Simulation summary

With r2SCAN+rVV10, we obtain for tetragonal CuAuSe (I4_1/a, #88) an energy of formation of 0.16 eV per atom.

Calculations on tetragonal Sc2Ag3Sb3 (P4mm, #99) with r2SCAN+rVV10 yield an energy of formation of -0.49 eV per atom.

With r2SCAN+U+rVV10, we obtain for Cs4MnCl6 (R-3c) an energy of formation of -2.13 eV per atom.

Calculations on monoclinic In2SnO5 (C2/c, #15) (treated as non-magnetic) with r2SCAN yield an energy of formation of -1.82 eV per atom.

With r2SCAN, we obtain for Cu3InO3 (P63/mmc) an energy of formation of -0.80 eV per atom.

With r2SCAN+rVV10, we obtain for orthorhombic ZnGaTe2I (C222_1, #20) an energy of formation of -0.51 eV per atom.

With r2SCAN, we obtain for tetragonal W2FeB2 (P4/mbm, #127) an energy of formation of -0.38 eV per atom.

With r2SCAN, we obtain for rhombohedral Sr3TaO5 (R3, #146) an energy of formation of -3.04 eV per atom.

Calculations on trigonal Ti4B2C3 (P-3m1, #164) (treated as non-magnetic) with r2SCAN yield an energy of formation of -1.02 eV per atom.

With r2SCAN+U, we obtain for CrV2O5 (Cc) an energy of formation of -2.47 eV per atom.

Calculations on orthorhombic LiAlH4 (Pnc2, #30) with r2SCANh yield an energy of formation of -0.23 eV per atom. As measured, LiAlH4 (P21/c) has a formation enthalpy of -116.3 kJ/mol (298.15 K).

With r2SCAN, we obtain for orthorhombic Sc2ZrFe3Ge3 (Pnma, #62) an energy of formation of -0.59 eV per atom.